In2Al2PSb3 in P-4m2, neutral Al-on-P antisite, 32-atom cell, from the pure elements
functional: PET-OMat-S (machine-learned potential)
formation energy: 1.8 eV

SrZn3Sb3 in R-3, neutral Zn interstitial, 28-atom cell
functional: HSE12s
density of states within about 0.4 eV of the Fermi level: 0.208 states/eV per atom